- Mn13Pd7Ga (space group I4mm): DFT-r2SCAN energy of formation -0.36 eV per atom
- Pb3Ti2O7 (space group I4/mmm): DFT-r2SCAN energy of formation -2.26 eV per atom
- TiV2S7 (space group P-1): HSE06+D3 energy of formation -1.06 eV per atom
- TiSi3 (space group Cmcm): DFT-r2SCAN energy of formation -0.19 eV per atom
- Cd3IrO6 (space group R3): DFT-r2SCAN energy of formation -1.04 eV per atom
- CaPdN (space group P4_2/mmc): DFT-r2SCAN energy of formation -0.63 eV per atom
- Ba2Ni2PdO5 (space group I-4m2): DFT-r2SCAN energy of formation -1.63 eV per atom
- chromium antimony trisulfide (CrSbS3) (space group R-3): r2SCAN+rVV10 energy of formation -0.61 eV per atom
- Ag2CuPO4 (space group C2/c): r2SCAN+rVV10 energy of formation -1.30 eV per atom
- CaFeSn3 (space group Pm-3n): DFT-r2SCAN energy of formation -0.18 eV per atom
- BaZnSb2O5 (space group C2/c): DFT-r2SCAN energy of formation -1.84 eV per atom
- Y3Si5ON9 (space group Pbcm): r2SCANh energy of formation -1.79 eV per atom